Simulation summary

Ga dangling bond (backed by two As and one O) with added F near the interface of Al2O3 on cation-terminated In0.5Ga0.5As(001), 0.4 Å deep in In0.5Ga0.5As, from interface 1 at its cation-terminated top (001) face bordering Al2O3; r2SCAN (remark: one site in one model; shallow levels aren't counted; a lower structure may be missing); lowest-energy charge state over the entire In0.5Ga0.5As bandgap 0.00 e